Hf5Ga2N3 (hafnium gallium nitride) (R-3m) by PET-MAD-S 1.6 (machine-learned potential) -> volume per atom 14.7 A^3/atom